single rhodium adatom at the B-type step edge, with its triangular microfacet, on copper (111)
functional: r2SCAN+rVV10
remark: the adatom is metastable, as it's lower once it enters or rearranges the surface
shortest distance to an Cu atom at the bottom of the step: 2.44 Å
AIM atomic charge at the step's foot: -0.30 e
magnitude of the Hirshfeld-partitioned spin moment at the step foot: 0.00 Bohr magnetons